r²SCAN run on Ni₃Cu₄O₇ (P1, #1) finished: magnetic moment per atom = 0.00 μB per atom
r2SCAN+U+rVV10 run on CrLiCs₂Cl₆ (P3̄m1, #164) finished: largest local moment = 2.74 μB, net magnetization = 0.00 T, energy advantage of parallel spin alignment over the best alternative arrangement = -1 meV per magnetic atom
r²SCAN run on SrHgSiTe4 (I222) finished: atomic volume = 34.4 Å³/atom
r2SCAN+U run on Mn₇O₆Cl₂ (P2, #3) finished: E_form = -1.82 eV per atom
r2SCAN+rVV10 run on tetragonal barium carbide (I4/mmm, #139) finished: ρ = 3.92 g/cm3, cohesive energy of the solid = 5.96 eV per atom; vs experimental value: density 3.895 g/cm³ (tetragonal, X-ray)
a test of r2SCAN+U's magnetic order (no splitting calculated) run on iron(II) oxide (Cccm, #66) finished: average altermagnetic spin splitting (HSE06) = 0.000 eV
r²SCAN run on MnCr (P4/mmm, #123) finished: atomic volume = 14.1 Å³/atom
r2SCAN+rVV10 run on FeIn3O5(OH)2 (R3m) finished: ρ = 5.88 g/cm3, energy above the lowest-energy combination of other phases = 42 meV per atom, cohesive energy of the solid = 4.54 eV per atom
PBE run on Cu₂MoTi₅ (I4/mmm, #139) finished: modulus of elasticity in shear = 37 GPa, elastic modulus = 102 GPa
PBEsol+DMFT at 600 K run on spinel cobalt orthotitanate (Fd3̄m, #227), double counting: following, kelvin: 600 finished: magnetic-ion contribution to the states at the poorer edge of the DMFT gap (0 if there is no gap or a wide band sets it) = 19 %
r2SCAN+rVV10 run on Tl₂Li₁₀S₇ (R3m, #160) finished: calculated band gap Eg = 0.73 eV
r2SCAN0 run on AlKSi₃O₈ (Cm, #8) finished: calculated band gap Eg = 9.51 eV
r²SCAN run on LaPdAu (Pnma) finished: atomic volume = 22.5 Å³/atom
PBE run on Pd₂TmSi₂ (I4/mmm, #139) finished: E_form = -0.91 eV per atom
HSE06 run on Cr₃ScMg₂S₈ (R3̄m, #166) finished: calculated band gap Eg = 2.63 eV
HSE06 run on VMnFeSi (F-43m) finished: calculated band gap Eg = 0.81 eV